First-principles data

Calculations on a Ga atom (bonded to 5 O; 3.72 Å from the defect) at an O vacancy holding one H (charge +1; as H on metal; the missing O was bonded to 1 In, 1 Ga and 1 Zn; nearest metals Ga at 1.9 Å, In at 2.2 Å, Zn at 2.2 Å, Ga at 3.4 Å and Ga at 3.6 Å) in amorphous In-Ga-Zn oxide (In:Ga:Zn = 1:4:1) with LAK on r2SCAN geometries (remark: such values missed their lab check; a learned potential made the glass) yield a C_Q (e²qQ/h) of ⁷¹Ga of -8.0 MHz.